Calculated properties

formula  symmetry  system  theory  remark  result  experimental value
monoclinic ordered PbS₀.₄Se₀.₄Te₀.₂  Cm  Sb_{Pb} center (next to 3 S and 3 Se), 1/15 substitution  vdW-DF2  doubtful: it includes the strain energy of another functional's geometry  substitution energy 1.88 eV  -
tetragonal rubidium sodium oxide RbNaO  P4/nmm  (100)-oriented surface, 8.1 Å thick film  r2SCAN meta-GGA  -  electron affinity 0.98 eV  -
AgInSe2  R-3m  Al substituting for In, 1 in 7  HISS+SOC  -  computed widest gap near the Fermi level 0.712 eV; computed gap between filled and empty levels 0.712 eV  undoped AgInSe2 (chalcopyrite, I-42d): band gap 1.2 eV (298 K)
hexagonal Pt₃Pd₃Ge₂Si  P-6  -  SevenNet-l3i5 (machine-learned potential)  -  bulk modulus 168 GPa  -